| Crystal | Space group | Case | Functional | Remark | E_ads per F atom (vs. ½ F2, negative = exothermic, ZPE excluded) [eV] |
|---|---|---|---|---|---|
| PtAl | P213, no. 198 | freestanding 0.73 nm (100) film, 6 atomic layers, both surfaces ending in Al/Pt, truncated 0.92 Å above the next Al/Pt layer, ordered top-side F adsorbate layer, 4.2 × 10¹⁴ atoms/cm² | PBEsol on rescaled r2SCAN geometries | not checked against measurements | -3.86 |